Simulation summary

formula	space group	functional	result	experiment
TiIn2C	Cmcm, orthorhombic	r2SCAN	crystal density 6.56 g/cm³; energy relative to competing phases 160 meV/atom; cohesion energy 4.60 eV/atom; electronic DOS g(E_F) 0.36 per eV per atom	-
zinc-blende cuprous chloride	F-43m, cubic	r2SCAN	crystal density 4.28 g/cm³; cohesion energy 3.15 eV/atom	density 4.14 g/cm³ (γ, zincblende), cohesive energy 142.7 kcal/mol
MgGaAlSnAs4	Pc, monoclinic	r²SCAN+rVV10	crystal density 4.51 g/cm³; energy relative to competing phases 18 meV/atom; cohesion energy 3.48 eV/atom	-
VSCl	Cc	r²SCAN+rVV10	crystal density 3.29 g/cm³; energy relative to competing phases 1 meV/atom; cohesion energy 4.56 eV/atom	-
Ti3SiO6	P-1	r²SCAN+U	crystal density 4.08 g/cm³; energy relative to competing phases 53 meV/atom	-
FeCoRhSbAs4	Pc, monoclinic	r²SCAN+rVV10	crystal density 7.89 g/cm³; energy relative to competing phases 102 meV/atom; cohesion energy 4.11 eV/atom; electronic DOS g(E_F) 0.21 per eV per atom	-
ZnGa2TiO6	P1	r2SCAN	crystal density 5.39 g/cm³; energy relative to competing phases 74 meV/atom; cohesion energy 5.22 eV/atom	-
ordered TiGe0.5Si1.5	C222_1, orthorhombic	r2SCAN	crystal density 4.84 g/cm³; energy relative to competing phases 65 meV/atom; cohesion energy 5.01 eV/atom; electronic DOS g(E_F) 0.36 per eV per atom	-
NiAl3Ge3	P-3m1, trigonal	PBEsol	crystal density 4.58 g/cm³; electronic DOS g(E_F) 0.15 per eV per atom	-
Bi4O2(SO4)S3	P-1, triclinic	r²SCAN+rVV10	crystal density 7.03 g/cm³; energy relative to competing phases 42 meV/atom; cohesion energy 3.94 eV/atom	-
TaW2N5	Pca2_1, orthorhombic	r2SCAN	crystal density 12.13 g/cm³; energy relative to competing phases 30 meV/atom	-
LiV4OF15	Amm2, orthorhombic	r²SCAN+U+rVV10	crystal density 3.62 g/cm³; energy relative to competing phases 70 meV/atom	-
MgTaO3	R32, rhombohedral	r2SCAN	crystal density 7.71 g/cm³; energy relative to competing phases 144 meV/atom; cohesion energy 6.48 eV/atom	-
thorium ditelluride (ThTe2)	P4/nmm, tetragonal	r²SCAN+rVV10	crystal density 8.35 g/cm³; energy relative to competing phases 118 meV/atom; cohesion energy 5.09 eV/atom	-
TbTiVN4	R3m, rhombohedral	r2SCAN	crystal density 5.96 g/cm³; energy relative to competing phases 192 meV/atom; electronic DOS g(E_F) 0.22 per eV per atom	-
calcium carbonate (CaCO3)	C222_1, orthorhombic	r2SCAN	crystal density 3.30 g/cm³; energy relative to competing phases 299 meV/atom; cohesion energy 5.78 eV/atom	CaCO3 (R-3c): cohesive energy 5.916 eV per atom; CaCO3 (phase not stated): density 2700 kg/m³ (biological mineral)